{"formula": "pristine α-Al2O3(0001)", "case": "surface Al atom (bonded to 3 O, and to O of the adsorbate; 0.4 Å above the adsorbate-free surface's top heavy atom) beside adsorbed atomic O, θ = 0.73 nm⁻²", "xc": "r2SCAN ΔSCF on r2SCAN+rVV10 geometries", "remark": "its calibration, in a metal, may not carry over", "aluminum 2p3/2 ionisation energy referred to the adsorbate-free surface's vacuum level after calibration against a single measured line [eV]": 78.95}